First-principles data

We ran HSE06 hybrid DFT on a vacancy on the Ga sublattice in Na8Ga2O7 (space group P21/c) (Wyck. 4e, frac. coords [0.19, 0.72, 0.15]) (remark: further charges may be stable) and found that its (+2/+3) CTL above the VBM is 0.07 eV, its (+2/+3) CTL below the CBM is 3.91 eV, its (+1/+2) CTL above the VBM is 0.52 eV, its (+1/+2) CTL below the CBM is 3.46 eV, its (−1/+1) CTL above the VBM is 1.81 eV and its (−1/+1) CTL below the CBM is 2.17 eV.
When N-site O in β-silicon nitride (crystallographic site 2c: x/a = 1/3, y/b = 2/3, z/c = 0.25) is calculated with r²SCAN with HSE06 band edges, the (−1/+1) CTL above the VBM is 3.99 eV and the (−1/+1) CTL below the CBM is 1.78 eV.
We ran r²SCAN with HSE06 band edges on O-site C in beta-trilithium phosphate (space group Pmn21) (crystallographic site 4b, atomic coordinates (0.21, 0.69, 0.4)) and found that its (−2/−1) CTL above the VBM is 6.41 eV and its (−2/−1) CTL below the CBM is 1.60 eV.
We ran DD-RSH-CAM on an O interstitial in magnesium selenite (MgSeO3) (space group Pnma) and found that its acceptor ionization energy (−1/0) is 3.57 eV, its (−1/0) CTL below the CBM is 3.53 eV, its (−2/−1) CTL above the VBM is 4.39 eV and its (−2/−1) CTL below the CBM is 2.71 eV.